Simulation summary

DFT-r2SCAN gives Si substituting for Ti at the coincidence interface of C54 TiSi2(001) with Ti-terminated TiN(111) (most stable site, one antisite atom per 1.38 nm², matched at 7:19 surface cells, rotated by 4.2°, TiN strained by -3.1% and -3.6%, with a the shortest axis and c the longest) (remark: an idealized interface, with no sites tried inside the TiN; the host has moments that may be an artifact; the interface was relaxed in a higher electronic state) a nearest-neighbour Si-Si distance of the antisite atom of 2.35 angstrom, a minimum Si-Ti distance from the antisite atom of 2.68 angstrom, an AIM charge of the Si antisite of -0.35 e, a Hirshfeld-partitioned magnetic moment of the antisite Si of 0.00 μ_B and an atomic volume of the Si antisite from Voronoi tessellation of 16.6 Å³.